Calculations on K4TeO5 (I4) with r2SCAN shifted to the HSE06 gap yield an ordinary refractive index at 589 nm of 1.73 and a refractive index nc at 589 nm of 1.64.
With r2SCAN meta-GGA, we obtain for V2Ru3Ge (Cmmm) a bulk modulus B of 254 GPa.